Simulation summary

YPtGa6 [P4/mmm]; DFT-r2SCAN; unscreened plasma energy of the conduction electrons: 5.12 eV; lowest principal unscreened plasma frequency: 4.18 eV; lowest plasmon energy ħω_pl: 14.49 eV; −ε1/ε2 at 633 nm: 0.12; solar absorptivity of the opaque material: 35 %; T_lum (film thickness 10 nm): 17 %
CaZnGa2 [Cmcm]; DFT-r2SCAN; unscreened plasma energy of the conduction electrons: 4.53 eV; lowest principal unscreened plasma frequency: 4.37 eV; lowest plasmon energy ħω_pl: 13.26 eV; −ε1/ε2 at 633 nm: 0.11; solar absorptivity of the opaque material: 38 %; T_lum (film thickness 10 nm): 17 %